Calculated properties

r²SCAN gives interstitial F in TiV3C (Pnma) a relaxation volume Ω_rel of an interstitial fluorine atom of 6.7 Å^3 and a F-induced change in net cell magnetic moment (one atom added) of 0.00 μB.